| crystal | symmetry | case | functional | orientation-averaged phonon thermal conductivity at 600 K from r²SCAN Boltzmann transport calculations [W m-1 K-1] | lattice contribution to the thermal conductivity along the least conducting axis at 600 K, calculated by solving the BTE with the r²SCAN functional [W m-1 K-1] | max/min LTC anisotropy at 600 K (DFT-r2SCAN + BTE) | mean relative spectral width of the phonon modes at 600 K from Boltzmann transport theory at the r²SCAN level [%] | fractional contribution of intermode tunnelling to κph at T = 600 K from the phonon Boltzmann equation in r2SCAN [%] |
|---|---|---|---|---|---|---|---|---|
| Ca2Sn | Pnma | temperature: 600 | Boltzmann equation in r²SCAN | 0.78 | 0.70 | 1.24 | 4.90 | 21.00 |